Simulation summary

| Formula | Space group | Case | Theory | Remark | Result |
|---|---|---|---|---|---|
| Au2AgSn | R3m | - | HSE06 | doubtful | mean carrier speed at the Fermi energy 11.47 10⁵ m/s |
| AgI4 | C2/m | - | HSE06+D3(BJ) | doubtful: it includes the strain energy of another functional's geometry | formation enthalpy -0.33 eV per atom |
| Ti2Nb2WRu3 | P4/mmm, #123 | - | r2SCAN | - | average volume per atom 15.5 Å^3/atom |
| CsRbV2N4 | F-43m, #216 | ε_biax = -1.2% in the (001) plane | HSE12 | - | calculated band gap 1.55 eV |
| Ba2TlNbO6 | R-3, #148 | +1.6% [0001] uniaxial strain | mBJ | doubtful | m_h* (harmonic average over directions) 0.753 m_0 |
| RhAg3Pd2 | P4/mmm, #123 | - | r2SCAN | - | calculated band gap 0.00 eV |
| YNiAu4 | F-43m, #216 | constrained to the YPdAu4 lattice | PBEsol+DMFT | - | calculated band gap 0.00 eV |
| Al3BP4 | R3m | - | PBEsol | - | average volume per atom 18.2 Å^3/atom |
| C16H4F6P2O2 | P-1, #2 | - | rVV10 | - | CBM effective mass 3.39 m_0 |
| V2MnIr9 | P4/mmm | - | r2SCAN | not the ground state | mass per unit volume 18.80 g/cm³; mean nearest-neighbour distance 2.658 Å; lattice constant a 3.816 Å; unit-cell parameter c 11.45 Å; average of the 12 shortest interatomic distances from the Mn site 2.723 Å |
| TaCo2 | Fd-3m, #227 | ε_biax = -1.5% in the (001) plane | PBEsol+DMFT | - | largest long-lived d-shell local moment in the paramagnetic state 0.217 μB; maximum instantaneous local moment of a d shell 1.471 μB; quasiparticle mass enhancement factor m*/m_b 1.351 |
| MgCdPd4Ga2 | P4/mmm, #123 | - | vdW-DF2 | - | mean density of states in a window of roughly ±0.2 eV centred on E_F 0.449 states/eV per atom |